DFT results

C, point defect F_C in a sheet, site fraction 1/32 / PBE (remark: doubtful) / total magnetic moment per cell 0.333 Bohr magnetons / largest atomic spin magnetic moment 0.039 Bohr magnetons
hexagonal C2SiSn (#186), point defect Bi_Sn, x_Bi = 25% / revPBE / total magnetic moment per cell 1 Bohr magnetons / largest atomic spin magnetic moment 0.254 Bohr magnetons
rhombohedral CuMgO3 (#148), neutral point defect V_O, cell size N_atoms = 40 / r²SCAN / total magnetic moment per cell 8 Bohr magnetons / largest atomic spin magnetic moment 0.738 Bohr magnetons
rhombohedral Li2O6TiW (#146), neutral point defect Li_Ti, cell size N_atoms = 40 / PBEsol / total magnetic moment per cell 3 Bohr magnetons / largest atomic spin magnetic moment 0.594 Bohr magnetons
monoclinic N6Sc5Y (#12), neutral point defect V_Sc (site 1 of 3), cell size N_atoms = 24 / PBEsol (remark: doubtful) / total magnetic moment per cell 0.005 Bohr magnetons / largest atomic spin magnetic moment 0.001 Bohr magnetons
A-La2O3, point defect P_O (4-fold site), x_P = 16.7% / PBE+D3(BJ) (remark: doubtful: the moment doesn't fit the electron count, so bands are partly filled on this k-mesh) / total magnetic moment per cell 0.750 Bohr magnetons / largest atomic spin magnetic moment 0.646 Bohr magnetons
monoclinic NbO5V (#9), neutral point defect Cu_i, cell size N_atoms = 28 / PBEsol / total magnetic moment per cell 1 Bohr magnetons / largest atomic spin magnetic moment 0.417 Bohr magnetons
delafossite CuO2Rh, neutral point defect V_Cu, +3% biaxial strain in the (0001) plane, 28-atom supercell / PBEsol (remark: doubtful: the moment doesn't fit the electron count, so bands are partly filled on this k-mesh) / total magnetic moment per cell 0.560 Bohr magnetons / largest atomic spin magnetic moment 0.062 Bohr magnetons
tetragonal CdIn2Se4 (#111), point defect P_Se, site fraction 1/16 / r²SCAN / total magnetic moment per cell 0.998 Bohr magnetons / largest atomic spin magnetic moment 0.365 Bohr magnetons
hexagonal MoSSe (#187), neutral point defect V_Mo (next to 6 S), cell size N_atoms = 24 / PBE+D3(BJ) (remark: doubtful: the moment doesn't fit the electron count, so bands are partly filled on this k-mesh) / total magnetic moment per cell 1.809 Bohr magnetons / largest atomic spin magnetic moment 0.259 Bohr magnetons
rhombohedral CdMg2O4Zn (#166), neutral point defect V_Cd, cell size N_atoms = 32 / PBEsol / total magnetic moment per cell 1.993 Bohr magnetons / largest atomic spin magnetic moment 0.146 Bohr magnetons
orthorhombic SSn (#62), point defect Ga_Sn, x_Ga = 12.5% / LDA (remark: doubtful) / total magnetic moment per cell 0.317 Bohr magnetons / largest atomic spin magnetic moment 0.156 Bohr magnetons
monoclinic AlLi2O4V (#10), neutral point defect H_i, cell size N_atoms = 32 / PBE / total magnetic moment per cell 9 Bohr magnetons / largest atomic spin magnetic moment 2.054 Bohr magnetons
cubic perovskite BaO3Ti, neutral point defect V_Ba, cell size N_atoms = 40 / rSCAN (remark: doubtful) / total magnetic moment per cell 0.445 Bohr magnetons / largest atomic spin magnetic moment 0.019 Bohr magnetons
trigonal Ge7Si5 (#156), neutral point defect V_Ge (site 4 of 7), cell size N_atoms = 48 / r²SCAN (remark: doubtful: the moment doesn't fit the electron count, so bands are partly filled on this k-mesh) / total magnetic moment per cell 0.667 Bohr magnetons / largest atomic spin magnetic moment 0.172 Bohr magnetons
hexagonal Ge3N8Si3 (#174), neutral point defect Si_N (next to 3 Si), cell size N_atoms = 28 / MS2 (remark: doubtful) / total magnetic moment per cell 0.500 Bohr magnetons / largest atomic spin magnetic moment 0.128 Bohr magnetons
spinel GeMg2O4, neutral point defect V_Ge, cell size N_atoms = 28 / PBEsol / total magnetic moment per cell 3.999 Bohr magnetons
triclinic Al2N4NbO2Ta (#1), neutral point defect V_Al (site 1 of 2), cell size N_atoms = 30 / r2SCAN+D3(BJ)-ATM / total magnetic moment per cell 3 Bohr magnetons / largest atomic spin magnetic moment 0.646 Bohr magnetons
trigonal Ga3InSe4 (#156), neutral point defect V_In, -1% biaxial strain in the (0001) plane, 32-atom supercell / PBE+D3(BJ) (remark: doubtful: the moment doesn't fit the electron count, so bands are partly filled on this k-mesh) / total magnetic moment per cell 0.778 Bohr magnetons / largest atomic spin magnetic moment 0.163 Bohr magnetons
rhombohedral Ni3O6Te (#146), point defect S_Te, site fraction 1/4 / r²SCAN (remark: not the ground state) / total magnetic moment per cell 24 Bohr magnetons / largest atomic spin magnetic moment 1.649 Bohr magnetons
CdZn3O4 (Pm), Cu substituting for Zn (site 1 of 3), 1 in 12 / WC / total magnetic moment per cell 1.034 Bohr magnetons / largest atomic spin magnetic moment 0.565 Bohr magnetons
rhombohedral AlBi3O6 (#146), point defect Sn_Bi (site 3 of 3), site fraction 1/9 / PBE / total magnetic moment per cell 0.998 Bohr magnetons / largest atomic spin magnetic moment 0.274 Bohr magnetons
n = 3 Ruddlesden–Popper O10Sr4Ti3, point defect N_O (site 1 of 4), x_N = 10% / PBEsol (remark: doubtful) / total magnetic moment per cell 0.440 Bohr magnetons / largest atomic spin magnetic moment 0.195 Bohr magnetons
rhombohedral AsGaInP (#160), neutral point defect In_As, -0.75% biaxial epitaxial strain on (0001) (ordered-phase indexing), 28-atom simulation cell / PBE (remark: doubtful) / total magnetic moment per cell 0.258 Bohr magnetons / largest atomic spin magnetic moment 0.018 Bohr magnetons
willemite-II N4Si3, point defect O_N, site fraction 1/16 / AM05 (remark: doubtful) / total magnetic moment per cell 0.291 Bohr magnetons / largest atomic spin magnetic moment 0.014 Bohr magnetons
In4PN3 (P-43m), neutral In-on-P antisite, 32-atom cell / PBEsol (remark: doubtful: the moment doesn't fit the electron count, so bands are partly filled on this k-mesh) / total magnetic moment per cell 2.962 Bohr magnetons / largest atomic spin magnetic moment 0.761 Bohr magnetons
trigonal Al3InN6Sc2 (#157), point defect C_N (next to 3 Al and 1 In), site fraction 1/18 / PBE / total magnetic moment per cell 1 Bohr magnetons / largest atomic spin magnetic moment 0.526 Bohr magnetons
Mg2Cd2HgTe5 (R3m), Sb substituting for Cd (site 1 of 2), 16.7% Sb / PBEsol (remark: doubtful: the moment doesn't fit the electron count, so bands are partly filled on this k-mesh) / total magnetic moment per cell 0.556 Bohr magnetons / largest atomic spin magnetic moment 0.119 Bohr magnetons
rhombohedral ILi4N (#166), neutral point defect V_I, cell size N_atoms = 24 / PBEsol (remark: doubtful) / total magnetic moment per cell 0.111 Bohr magnetons / largest atomic spin magnetic moment 0.001 Bohr magnetons
orthorhombic BaBr6Th (#51), neutral point defect Cu_i, cell size N_atoms = 32 / PBE0 / total magnetic moment per cell 1 Bohr magnetons / largest atomic spin magnetic moment 0.133 Bohr magnetons
triclinic GaInS3 (#1), point defect Pb_In (4-fold site), site fraction 1/6 / vdW-DF-C09 (remark: doubtful) / total magnetic moment per cell 0.485 Bohr magnetons / largest atomic spin magnetic moment 0.134 Bohr magnetons
trigonal N3Sc2Y (#164), point defect C_N (site 3 of 3), x_C = 16.7% / HSE06 (remark: doubtful) / total magnetic moment per cell 0.200 Bohr magnetons / largest atomic spin magnetic moment 0.103 Bohr magnetons